First-principles data

Q: What does r2SCAN+rVV10 give for RbTlTeO$_{3}$ (space group P2$_{1}$/c)?
A: The net magnetic moment is 0.00 μB/atom.

Q: What does r²SCAN give for K$_{2}$Ce(BO$_{3}$)$_{2}$ (space group R$\bar{3}$m)?
A: The net magnetic moment is 0.00 μB/atom.

Q: What does r²SCAN give for Ca$_{3}$Ta$_{2}$S$_{8}$ (space group P2$_{1}$/c)?
A: The net magnetic moment is 0.00 μB/atom.

Task: estimate the r2SCAN+rVV10 result for MgPtBi (space group F-43m).
Answer: net magnetic moment 0.00 μB/atom

Q: What does GGA-PBEsol give for Zr2SiSb3 (space group P21/m)?
A: The net magnetic moment is 0.00 μB/atom.

Q: What does GGA-PBEsol give for Th$_{3}$Ti$_{2}$N$_{6}$ (space group I4/mmm)?
A: The net magnetic moment is 0.00 μB/atom.

Task: estimate the GGA-PBEsol result for MgPd2In (space group Fm-3m).
Answer: net magnetic moment 0.00 μB/atom

Task: estimate the r2SCAN+rVV10 result for Ca$_{4}$PdAs$_{2}$ (space group Cmmm).
Answer: net magnetic moment 0.00 μB/atom

Task: estimate the HSE06+D3 result for mercury(II) sulfate (space group P$\bar{4}$2c).
Answer: net magnetic moment 0.00 μB/atom

Task: estimate the r²SCAN result for Ti2VFe4Al (space group P4/mmm).
Answer: net magnetic moment 0.00 μB/atom

Q: What does GGA-PBE give for ZrCuSn (space group F$\bar{4}$3m)?
A: The net magnetic moment is 0.00 μB/atom.

Q: What does r²SCAN give for Th$_{2}$ReTc$_{3}$ (space group P6$_{3}$/mmc)?
A: The net magnetic moment is 0.00 μB/atom.

Task: estimate the r²SCAN result for SrHgCd (space group P6$_{3}$/mmc).
Answer: net magnetic moment 0.00 μB/atom

Q: What does r²SCAN give for Tc$_{2}$BH (space group Cmcm)?
A: The net magnetic moment is 0.00 μB/atom.

Q: What does r2SCAN+rVV10 give for orthorhombic dibismuth triselenide (space group Pnma)?
A: The net magnetic moment is 0.00 μB/atom.

Q: What does r2SCAN+D4 give for NbSCl3 (space group Cm)?
A: The net magnetic moment is 0.00 μB/atom.